LaGdO2S (P3m1, trigonal); r²SCAN; largest local spin magnetic moment μ_spin: 6.758 μ_B
Sn3SiS8, ultrathin sheet; optB86b-vdW; electron affinity (EA): 5.5 eV